Computed values

1. ScTiCoPd₄Pt (P4/mmm, no. 123): r²SCAN largest atomic moment 1.83 μB, magnetisation 0.14 T, size of the spin polarisation at Fermi level 76 %, lead of parallel spins over the best other order 26 meV per magnetic atom
2. MgZr₂CN₂ (R3m, no. 160): r²SCAN shear modulus 89 GPa, Young's modulus 231 GPa
3. Na₂Cd₁₂S₁₅ (P1, no. 1), start: HSE06: derived from G₀W₀@HSE06 widening of HSE06's gap by G0W0 0.69 eV
4. Mn₂RuAl₂Ge(103) surface (P4/mmm, no. 123): r²SCAN work function 4.39 eV
5. Cs₈AuIn₈Ga₃ (R3̄c, no. 167): r²SCAN electronic permittivity by r2SCAN 8.90
6. NaBaFe₃O₆ (Ia3̄, no. 206): r²SCAN+U magnetisation with spins free to turn 0.00 T, lead of the lowest order, collinear or not, over parallel spins 235 meV per magnetic atom
7. In₃MoO₆ (Ia3̄, no. 206): r²SCAN largest atomic moment 1.71 μB, magnetisation 0.00 T, lead of parallel spins over the best other order -23 meV per magnetic atom
8. SnRu₂Se₄ (Pca2₁, no. 29): r²SCAN+rVV10 volume 19.3 Å³/atom
9. Ba₄ZnScOsMoO₁₂ (Pmmn, no. 59): r²SCAN+U+rVV10 bulk modulus 157 GPa
10. Ti₂TaS₅ (P3m1, no. 156): r²SCAN+rVV10 volume 18.1 Å³/atom
11. CaMnTiN₃ (Pnma, no. 62): r²SCAN+rVV10 magnetic moment 0.00 μB/atom
12. V₃CrRu₆Zn₂ (P3̄m1, no. 164): r²SCAN shear modulus 110 GPa, Young's modulus 287 GPa